Computed values

Crystal & Space group & Method & Number of electrons in occupied 3d states per Zn atom & Zinc 3d band centre (filled states only, Fermi level at zero) [eV] \\
\hline
TiCoPtZn & F-43m, #216 & DFT-r2SCAN & 10 & -7.34 \\